Simulation summary

Within HSE06, Pb5SnO8 (P2/m) is found to have a theoretical band gap of 2.44 eV.
Within HSE06, SrZrNSF (Pmmn, No. 59) is found to have a theoretical band gap of 2.78 eV.
TiMoCo₂Ge₂ (P-4m2, No. 115) was studied in r2SCAN+rVV10, where its theoretical band gap equals 0.39 eV.
Within r2SCAN, manganese mononitride (P6₃/mmc, No. 194) is found to have a theoretical band gap of 0.00 eV.